Task: estimate the r²SCAN result for 3R-silver indium oxide.
Answer: formation energy -1.3 eV per atom

Q: What does vdW-DF3-opt1 give for Hf4BP3 [Pm-3m]?
A: The mean density of states in a window of roughly ±0.2 eV centred on EF is 0.339 states/eV per atom, the Hill-averaged shear modulus GH is 95.49 GPa, the isotropic Young's modulus in the Voigt–Reuss–Hill (VRH) scheme is 239.4 GPa, the single-crystal elastic constant C11 is 400.1 GPa, the single-crystal elastic constant C12 is 42.57 GPa and the single-crystal elastic constant C44 is 61.03 GPa.

Task: estimate the HSE06 result for CaPd5 [F-43m].
Answer: mean density of states in a window of roughly ±0.2 eV centred on EF 0.533 states/eV per atom

Q: What does SevenNet-l3i5 (machine-learned potential) give for Fe4Co4PtNi [Amm2] (-1.5% axial strain in the [001] direction)?
A: The atomic volume is 11 A^3/atom.

Q: What does PBEsol+D4 give for ordered Mg0.8Zn0.2Se0.2Te0.8 [Cm] (under biaxial strain of +0.75% in the (001) plane)?
A: The conduction-band effective mass is 0.15 m_0.

Task: estimate the GGA-PBEsol result for mercury(I) iodide [Pm-3m] (under 0.5 GPa).
Answer: mean density of states in a window of roughly ±0.2 eV centred on EF 0.326 states/eV per atom and average Fermi velocity 8.720 10⁵ m/s

Q: What does HSE06 give for Cu2CdO4 [I4_1/a] (under biaxial strain of +1.5% in the (001) plane)?
A: The strain perpendicular to the (001) plane is -1.146 %.

Task: estimate the HSE06+D3(BJ) result for C5H9NO3S [P1] (under 3 GPa).
Answer: calculated minimum direct band gap 5.587 eV